Compound; Space group; Theory; Lowest optical phonon at the zone centre (negative if imaginary) [cm⁻¹]
Ca2Pd6Ga; C2/m; DFT (PBEsol); 64.47
Sn6AsTe3S2; C2/m; MACE-MPA-0 (machine-learned potential); -35.69
ZrTi2Fe3; P4/mmm; r2SCAN meta-GGA; 107.7
Au3Bi5Sb; P31m; DFT (PBEsol); 28.33
Ga2AlBAs4; R3m; SevenNet-0 (machine-learned potential); 44.94
V4Mo5; C2/m; DFT (PBEsol); 145.8
InSnI3; R-3; MACE-MPA-0 (machine-learned potential); 25.52
Sc3Te2S2; C2/m; PET-OMat-S (machine-learned potential); 65.79
IrCo2NiGa4; R-3m; DFT (PBEsol); 79.76
ordered InSe0.75S0.25; Pm; PET-MAD-S 1.6+D3(BJ) (machine-learned potential); 37.52
RbSnCl2I; P-1; DFT (PBEsol); 11.12
Ti2Ag3; P4/nmm; DFT (PBEsol); 66.68
Zr3RhGa5; P-62m; PET-OMat-S (machine-learned potential); 107.9
Sr4CaZn; P4/mmm; DFT (PBEsol); 38.24
Mg2CdN2; I4/mmm; DFT (PBEsol); 118.0
Ti5TaN6; C2/m; SevenNet-l3i5 (machine-learned potential); 104.5
Al3AsSb2; I-4m2; DFT (PBEsol); 59.27
MnAu5Cu6; Immm; DFT (PBEsol); 70.29
CoAu2Zn5; I4/mmm; DFT (PBEsol); 60.50
LaPtBN; P4/nmm; DFT (PBEsol); 61.27
YMnSiN; P4/nmm; DFT (PBEsol); 122.8
Nb2BAs; P6_3/mmc; SevenNet-0 (machine-learned potential); 61.10
Co2Ag2Cu; R3m; SevenNet-l3i5 (machine-learned potential); 47.00
Sc5Co2; C2/c; DFT (PBEsol); 61.81